Computed values

* perovskite CaTiO3 with 7 Ti replaced by Hf in a supercell of 8 formula units, one quasi-random cell, stress-free, space group P-1, pseudocubic axes a ≤ b ≤ c: LDA (remark: the same calculation in r2SCAN+rVV10 missed its lab check) soft-mode frequency along c 188 cm-1, soft-mode share of the ionic permittivity along b 0.10, soft-mode share of the ionic permittivity along c 0.09